Crystal & Symmetry & Method & Remark & ΔH$_{mix}$ relative to K$_3$GaH$_6$ (Fm$\bar{3}$m) and Na$_3$GaH$_6$ (Fm$\bar{3}$m) [meV per atom] \\
\hline
K2NaGaH6 & Fm-3m & HSE12s & doubtful: the cell and its end members may not have kept one structure & -68.17 \\